DFT results

With r²SCAN, we obtain for Cs3AlO3 (space group P21/c, monoclinic) (300 K) a κ_lat of 0.51 W/m·K, a phonon thermal conductivity of the isotopically pure crystal of 0.51 W/m·K, a κL at 100 nm grain size of 0.48 W/m·K, a lattice thermal diffusivity of 0.34 mm²/s, a heat capacity at constant volume (Cv) of 1.48 MJ/(m³ K) and a Cv-weighted anharmonic phonon linewidth as % of frequency of 5.9. With r²SCAN, we obtain for Ca2ZnN2 (space group I4/mmm, tetragonal) (300 K) a κ_lat of 12 W/m·K, a phonon thermal conductivity of the isotopically pure crystal of 13 W/m·K, a κL at 100 nm grain size of 8.1 W/m·K, a lattice thermal diffusivity of 5.6 mm²/s, a heat capacity at constant volume (Cv) of 2.16 MJ/(m³ K) and a Cv-weighted anharmonic phonon linewidth as % of frequency of 1.4.